Computed values

Ag8Au4Ge (space group Pm)
functional: DFT-r2SCAN
nearest-neighbour Ag–Ge distance: 2.66 Å
nearest-neighbour Au–Ge distance: 2.68 Å
minimum Ag–Ag interatomic distance: 2.76 Å
nearest-neighbour Ag–Au distance: 2.86 Å
minimum Au–Au interatomic distance: 2.86 Å